Simulation summary

film of BiGaO3(010) on 4H SiC(11-20); r2SCAN+rVV10; ideal work of separation 1.21 J/m^2; minimum interfacial distance 1.72 Å; dipole potential step across the interface -2.24 eV
Fm-3m BaS(100) on I4/mmm Ca4Sb2O(001); r2SCAN+rVV10; ideal work of separation 1.06 J/m^2; minimum interfacial distance 2.87 Å; dipole potential step across the interface -1.14 eV
Fm-3m LiF(100) on I-42m Cu2CdGeSe4(001); r2SCAN+rVV10; ideal work of separation 0.285 J/m^2; minimum interfacial distance 2.44 Å; dipole potential step across the interface -0.628 eV
film of trigonal La2O3(0001) on SrSb2O6(11-20); r2SCAN+rVV10; ideal work of separation 1.77 J/m^2; minimum interfacial distance 1.95 Å; dipole potential step across the interface -1.34 eV
film of MgS(100) on GaAs(100); r2SCAN+rVV10; ideal work of separation 0.417 J/m^2; minimum interfacial distance 2.46 Å; dipole potential step across the interface -1.04 eV
YAlO3(001) (orthorhombic perovskite type) covered by W(110); r2SCAN+rVV10 (remark: this method failed a lab check: a work of adhesion's change between two substrates); ideal work of separation 1.95 J/m^2; adhesion work (no more than twice the surface energy of the metal) 1.95 J/m^2; Young's contact angle 120 °
film of ZnCl2(100) on CsS(011); r2SCAN+rVV10; ideal work of separation 0.637 J/m^2; minimum interfacial distance 2.32 Å; dipole potential step across the interface 3.39 eV
film of RbIO3(11-20) on Bi2S3(100); r2SCAN+rVV10; ideal work of separation 0.282 J/m^2; minimum interfacial distance 2.55 Å; dipole potential step across the interface -0.280 eV
film of In(101) on ZrSiO4(100); r2SCAN+rVV10 (remark: this method failed a lab check: work of separation); ideal work of separation 0.539 J/m^2
film of LiI(100) on BaAgSb(10-10); r2SCAN+rVV10; ideal work of separation 0.323 J/m^2; minimum interfacial distance 2.83 Å; dipole potential step across the interface -0.300 eV
film of InI(010) on ferroelectric orthorhombic HfO2(110); r2SCAN+rVV10; ideal work of separation 0.787 J/m^2; minimum interfacial distance 2.35 Å; dipole potential step across the interface 0.696 eV
P63/mmc CuAlO2(10-10) on F-43m SiGe(110); r2SCAN+rVV10; ideal work of separation 1.05 J/m^2; minimum interfacial distance 1.76 Å; dipole potential step across the interface -0.641 eV
Im-3m Ta(110) on P63/mmc BN(0001); r2SCAN+rVV10 (remark: this method failed a lab check: work of separation); ideal work of separation 0.472 J/m^2
film of NiB(010) on MgO(100); r2SCAN+rVV10 (remark: this method failed a lab check: work of separation); ideal work of separation 1.45 J/m^2
film of ZnSe(110) on MgO(100); r2SCAN+rVV10; ideal work of separation 0.291 J/m^2; minimum interfacial distance 2.91 Å; dipole potential step across the interface 0.367 eV
film of YGa2(10-11) on CdGeAs2(110); r2SCAN+rVV10 (remark: this method failed a lab check: work of separation); ideal work of separation 1.51 J/m^2
film of tetragonal ZrO2(001) on MgSc2S4(110); r2SCAN+rVV10; ideal work of separation 1.22 J/m^2; minimum interfacial distance 1.99 Å; dipole potential step across the interface -0.402 eV
film of InP(100) on Te(10-10); r2SCAN+rVV10; ideal work of separation 1.18 J/m^2; minimum interfacial distance 2.49 Å; dipole potential step across the interface 0.581 eV
Fd-3m Ge(110) on P213 OsSi(110); r2SCAN+rVV10; ideal work of separation 2.44 J/m^2; minimum interfacial distance 2.30 Å; dipole potential step across the interface -0.698 eV
film of IrO2(101) on Tb(10-10), fit 3; r2SCAN+rVV10; ideal work of separation 5.84 J/m^2; minimum interfacial distance 2.13 Å; contact potential 1.97 eV
Fm-3m Au(100) on P4mm BaTiO3(100); r2SCAN+rVV10 (remark: this method failed a lab check: work of separation); ideal work of separation 0.990 J/m^2
film of SrS(100) on Te(10-10); r2SCAN+rVV10; ideal work of separation 0.337 J/m^2; minimum interfacial distance 3.26 Å; dipole potential step across the interface -0.491 eV
film of K2PtS2(011) on ThO2(111); r2SCAN+rVV10; ideal work of separation 0.530 J/m^2; minimum interfacial distance 2.62 Å; dipole potential step across the interface -0.974 eV
film of Ir2P(100) on CaS(100); r2SCAN+rVV10 (remark: this method failed a lab check: work of separation); ideal work of separation 1.95 J/m^2